Compound; Symmetry; Case; Theory; Remark; Result; experimental value
UOsGa5; P4/mmm; +3% biaxial strain in the (100) plane; DFT-LDA; -; net moment 0.00 μB/atom; -
Nb3Si2; P4/mbm; -; r2SCAN meta-GGA; -; volume 15.8 Å³/atom; -
Mn3CoIn4; P4/mmm; -; DFT (PBEsol); -; "density of states within about 0.2 eV of the Fermi level 0.660 states/eV per atom; spin polarisation near the Fermi level -19.74 %; largest spin moment on one atom 2.935 μB"; -
NaSrSb; P6_3/mmc; -; HSE06 hybrid DFT; doubtful: the gap is so narrow that the bands may be inverted; hole mass (harmonic mean over directions) 0.120 m_e; -
Ba3Al2In4; C2/m; -; AM05; -; density of states within about 0.2 eV of the Fermi level 0.497 states/eV per atom; -
C17H22O5S; P1; at 6 GPa; RS-DDH; -; calculated band gap 5.51 eV; -
W10O29; P2/m; -; r2SCAN+SOC; -; density of states within about 0.4 eV of the Fermi level 0.109 states/eV per atom; -
MgZn2O3; P-3m1; -; DFT (PBEsol); -; volume 9.6 Å³/atom; -
Zr6Ge2N; P-31m; -; HISS; -; calculated band gap 0.00 eV; -
C18H16N4O2; P-1; -; GLLB-SC; -; hole mass (harmonic mean over directions) 5.015 m_e; -
Si4GeSn3; P3m1; -; WC; -; calculated band gap 0.00 eV; -
C3S8; P-1; at 4.5 GPa; HSE06+D3(BJ); -; calculated band gap 1.68 eV; -
Pt3Se4; R-3m; -; vdW-DF3-opt2; -; density of states within about 0.2 eV of the Fermi level 0.342 states/eV per atom; -
KRb5Ag2Br4; C2/m; -1.5% uniaxial strain along [100]; MACE-MPA-0 (machine-learned potential); -; "energy relative to the unstrained cell 0.305 meV/atom; uniaxial stress, positive in tension -0.146 GPa"; -
YCrB4; Cmmm; -; DFT (PBEsol); -; calculated band gap 0.00 eV; YCrB4 (phase not stated): band gap 0.17 eV (300 to 1100 K, from exp(Eg/2kT) fit, resistivity vs temperature)
Zn2SnPbW2O12; P-3; -; PET-MAD-S 1.6 (machine-learned potential); -; bulk modulus 188 GPa; -